First-principles data

Zr4AuGaN2 in P-6m2 | PET-OMAD-S (machine-learned potential) | shear modulus (VRH average) 68.37 GPa | Young's modulus (Voigt–Reuss–Hill average) 177.7 GPa | C11 233.4 GPa | C12 95.21 GPa | C13 108.6 GPa | C33 236.6 GPa
Rb2CdPb in Cmcm | PET-OMat-S (machine-learned potential) | shear modulus (VRH average) 5.79 GPa | Young's modulus (Voigt–Reuss–Hill average) 14.49 GPa | highest zone-center phonon frequency of the computed cell 145.8 cm-1 | isotropic Poisson ratio (VRH) 0.252 | speed of sound (longitudinal, polycrystalline) 1.967 km/s | transverse elastic wave velocity in the polycrystal 1.133 km/s
Cs2SrMnBr6 in P-3m1 | PET-OMat-S (machine-learned potential) | shear modulus (VRH average) 3.48 GPa | Young's modulus (Voigt–Reuss–Hill average) 9.07 GPa | C11 12.58 GPa | C12 4.55 GPa | C13 2.92 GPa | C33 24.40 GPa
FeCo7 in P-6m2 | EAM (force field) | shear modulus (VRH average) 59.88 GPa | Young's modulus (Voigt–Reuss–Hill average) 161.7 GPa | C11 249.1 GPa | C12 160.5 GPa | C13 113.7 GPa | C33 347.8 GPa